BeAl$_{2}$SnAs$_{4}$ (beryllium aluminum tin arsenide) (Pmn2$_{1}$, no. 31), H$_{i}$ center
functional: r²SCAN+rVV10
V(host + one H atom) − V(host): 13.9 Å^3
change in total magnetic moment of the cell on adding one H atom: 0.00 μ_B

gadolinium metaborate (GdB$_{3}$O$_{6}$) (R3, no. 146), H$_{i}$ center
functional: DFT (r2SCAN)
V(host + one H atom) − V(host): 9.9 Å^3
change in total magnetic moment of the cell on adding one H atom: -1 μ_B

Zr2NiCuInSn (R3m), interstitial H
functional: DFT (LDA)
V(host + one H atom) − V(host): 2.2 Å^3
change in total magnetic moment of the cell on adding one H atom: 0.00 μ_B

Tl$_{4}$PbTe$_{3}$ (thallium lead telluride) (I4/mcm, no. 140), H$_{i}$ center
functional: r²SCAN+rVV10
V(host + one H atom) − V(host): 16.9 Å^3
change in total magnetic moment of the cell on adding one H atom: 0.00 μ_B

Mg3BN3 (P4/mmm), interstitial H
functional: DFT (r2SCAN)
remark: in a cell of 28 atoms
V(host + one H atom) − V(host): -3.3 Å^3